Simulation summary

We ran MACE-MPA-0 (machine-learned potential) on trigonal Sn4CuAuNi2 [P-3m1] and found that its shear modulus (Hill average) is 34.70 GPa, its Young's modulus (Hill average) is 91.70 GPa, its elastic constant C11 is 124.2 GPa, its elastic constant C12 is 71.97 GPa, its elastic constant C13 is 54.00 GPa and its elastic constant C33 is 163.1 GPa.
We ran MACE-MPA-0 (machine-learned potential) on tetragonal CoMn8 [I4/mmm] (remark: not the ground state) and found that its shear modulus (Hill average) is 65.57 GPa, its Young's modulus (Hill average) is 167.8 GPa, its elastic constant C11 is 241.9 GPa, its elastic constant C12 is 16.71 GPa, its elastic constant C13 is 110.7 GPa and its elastic constant C33 is 189.3 GPa.
We ran PET-OMat-S (machine-learned potential) on monoclinic TaSc2BC [C2] and found that its shear modulus (Hill average) is 78.76 GPa, its Young's modulus (Hill average) is 192.2 GPa, its highest zone-centre vibration of the computed cell is 642.5 cm⁻¹, its energy of mixing from Sc2TaC2 and Sc2TaB2 in the C2/c structure is 0.112 meV/atom, its Poisson's ratio (Hill average) is 0.220 and its longitudinal speed of sound in a polycrystal is 5.908 km/s.
When rhombohedral SnLiAs [R-3m] is calculated with SevenNet-0 (machine-learned potential), the shear modulus (Hill average) is 14.22 GPa, the Young's modulus (Hill average) is 37.26 GPa, the elastic constant C11 is 60.11 GPa, the elastic constant C12 is 29.47 GPa, the elastic constant C13 is 19.34 GPa and the elastic constant C33 is 44.76 GPa.
When rhombohedral Co6V7 [R-3m] is calculated with MACE-MPA-0 (machine-learned potential), the shear modulus (Hill average) is 78.29 GPa, the Young's modulus (Hill average) is 206.3 GPa, the elastic constant C11 is 317.9 GPa, the elastic constant C12 is 130.7 GPa, the elastic constant C13 is 127.9 GPa and the elastic constant C33 is 286.2 GPa.
We ran Stillinger-Weber (force field) on monoclinic Zn6Cd4SeS3Te6 [Cm] and found that its shear modulus (Hill average) is 26.61 GPa, its Young's modulus (Hill average) is 69.64 GPa, its highest zone-centre vibration of the computed cell is 414.1 cm⁻¹, its energy of mixing from Cd2Zn3S2Te3 and Cd2Zn3Se2Te3 in the R3m structure is -2.465 meV/atom, its Poisson's ratio (Hill average) is 0.309 and its longitudinal speed of sound in a polycrystal is 4.194 km/s.
We ran SevenNet-0+D3(BJ) (machine-learned potential) on tetragonal ordered Hf0.5Ti0.5B2 [I-4m2] and found that its shear modulus (Hill average) is 138.0 GPa, its Young's modulus (Hill average) is 353.7 GPa, its elastic constant C11 is 426.0 GPa, its elastic constant C12 is 181.2 GPa, its elastic constant C13 is 176.6 GPa and its elastic constant C33 is 521.6 GPa.
We ran PET-OMat-S (machine-learned potential) on orthorhombic Pt4Ti2ZrSi4 [Imm2] and found that its shear modulus (Hill average) is 74.16 GPa, its Young's modulus (Hill average) is 195.6 GPa, its highest zone-centre vibration of the computed cell is 477.3 cm⁻¹, its energy of mixing from Zr3Pt4Si4 and Ti3Pt4Si4 in the Immm structure is 28.62 meV/atom, its Poisson's ratio (Hill average) is 0.318 and its longitudinal speed of sound in a polycrystal is 5.200 km/s.